Ag2BeSiTe4 in I-4 by r2SCAN+rVV10 shifted to the HSE06 gap → calculated E_onset − Eg 0.37 eV, lowest photon energy with direct absorption coefficient α_dir ≥ 10 μm⁻¹ 2.42 eV, direct absorption coefficient at 589 nm 1.4 per μm, ideal PCE at 0.5 μm absorber thickness (direct transitions only) 18.7 %
Tl2HgGeSe4 in I-42m by r2SCAN+rVV10 shifted to the HSE06 gap → calculated E_onset − Eg 0.52 eV, lowest photon energy with direct absorption coefficient α_dir ≥ 10 μm⁻¹ 2.11 eV, direct absorption coefficient at 589 nm 10 per μm, ideal PCE at 0.5 μm absorber thickness (direct transitions only) 18.2 %